Task: estimate the r²SCAN+rVV10 result for the sodium aluminum tungsten oxide NaAlW₂O₈ (P-3m1, no. 164).
Answer: median energy of optical excitations 8.662 eV

Task: estimate the r2SCAN result for intermetallic Ti₂MnRu₃ (P4/mmm, no. 123).
Answer: theoretical band gap 0.0 eV